Ti-on-Al substitutional defect near the amorphous Al2O3/amorphous InGaZnO4 heterointerface, 0.5 Å from interface 2 in a-Al2O3, coordinated by 4 O by HSE06 (remark: one site in one model) → net spin moment (charge state 0) 1 μB, length of the Ti atom's shortest bond, to O (charge state 0) 1.826 Å, intrinsic atomic orbital (IAO) charge of the Ti atom (charge state 0) 1.36 e, largest Hirshfeld spin of one atom, on Ti (charge state 0) 0.84 μB
Ge(111), each top Ge atom capped by one H, after adsorption of 6.4 H nm⁻², reaction 1/2 H2(g) → H(surface), periodic surface cell, 1.25 nm² in area by HSE06//r²SCAN+rVV10 (remark: r2SCAN+rVV10 missed its lab check on metals; a rebuilt layer, which a real surface needn't reach) → mean reaction energy (from zero up to this coverage) 0.20 eV, mean reaction energy (from 4.8 per nm² up to this coverage) 0.15 eV